First-principles data

an As dangling bond (backed by one Al, one Ga and one In) with added H near the interface of Al2O3 on As-terminated In0.5Ga0.5As(001), 0.8 Å into the In0.5Ga0.5As from interface 2, the lower As-terminated (001) face of In0.5Ga0.5As against Al2O3
functional: r²SCAN
remark: one site in one model; this method missed its lab check
As–H interatomic distance, q = 0: 1.521 angstrom
harmonic As-H stretch frequency at charge 0: 2133 cm⁻¹
anharmonic As–H stretch-mode frequency at charge state 0: 2052 cm⁻¹
harmonic ν̃(As–D) for defect charge 0: 1519 cm⁻¹
anharmonically corrected As-D stretch wavenumber for charge state 0: 1478 cm⁻¹